Co (cobalt) [Fm-3m], C-N pair (interstitial C and interstitial N), supercell of 108 sites, d(C–N) = 2.65 Å, 2 host neighbors in common, CN(C–Co) = 6, CN(N–Co) = 6 by r²SCAN → magnetic moment of C 0.15 μB, magnetic moment of N 0.03 μB